Calculated properties

When the model's 2 Al atoms bonded to six O in the amorphous Al2O3 in a stack of amorphous Al2O3 film on amorphous Si3N4 is calculated with PBEsol on HSE06 geometries (remark: atoms' shifts narrowly missed their lab check; one small model of the interface; the frozen core made Al's shifts 12% off in test molecules), the avg. initial-state Al 2p CLS vs. mean BE in the a-Al2O3 interior is 0.34 eV, the minimum Al 2p binding-energy shift in the initial-state approximation, referenced to the mean line inside the amorphous Al2O3 layer is 0.11 eV and the maximum initial-state Al 2p XPS chemical shift, measured from the mean peak position inside the amorphous Al2O3 is 0.57 eV.